Simulation summary

Crystal  Space group  System  Functional  Remark  Result
HfS3Se5V2Zr  -  2D form  DFT (PBEsol)  -  work function 5.4 eV
In3AlGa2P3As3  P31m  (10-10) surface, 18.5 Å film  DFT (PBEsol)  doubtful: it includes the strain energy of another functional's geometry  surface energy 0.4 J/m2
cubic In3Te4  Fd-3m, No. 227  neutral C interstitial (C_i), in the indium-rich limit, using a cell of 28 atoms  PET-OMat-S (machine-learned potential)  doubtful: the cells may differ in a second way, such as a distortion that only some of them made, so their differences needn't come from the stated change  formation energy 3.1 eV
MnSn2  I4/mcm  Mo substituting for Mn, 25% Mo  DFT (PBE)  -  lattice constant a 6.687 Å; lattice constant c 5.432 Å; mean distance from the doped site to its 10 nearest neighbours 2.840 Å; change in volume per atom 2.646 %